crystal & symmetry & system & theory & remark & formation enthalpy [eV] \\
\hline
InNaSb & P1, #1 & neutral native Na interstitial (Na_i), relative to the pure elements, supercell of 36 atoms & GGA-PBEsol & doubtful & -0.6 \\
ScSe (scandium monoselenide) & P63/mmc, #194 & neutral Sc vacancy (VSc), 32-atom supercell, Sc-rich conditions & HSE & doubtful: it includes the strain energy of another functional's geometry & 0.6 \\